formula	symmetry	functional	theoretical bandgap [eV]
BaLu2ZnO5	Pnma	DD-r2SCANH with spin-orbit coupling	5.61
CaAuSb	F-43m	HSE06	0.00